Computed values

borophosphosilicate glass (BPSG) with 3 B and 2 P atoms per 14 Si atoms (Si28B6P4O75 cell), reaction B-O + HF → B-F + H-O of one molecule with one B-O bond, at one 1.36 Å bond picked for a low transition state, with the attacked B bonded to 3 O, and the leaving O to 1 B and 1 Si at an angle of 139° to the bond, with the molecule beside it, before it reacts | r²SCAN+rVV10 (remark: the glass is a bond-switching model) | B(attacked)–O(leaving) distance: 1.37 angstrom | distance between the attacked B and the F of the molecule: 2.41 angstrom | d(F_molecule–H_transferred): 0.96 angstrom | interatomic distance between the departing O and the migrating H: 3.14 angstrom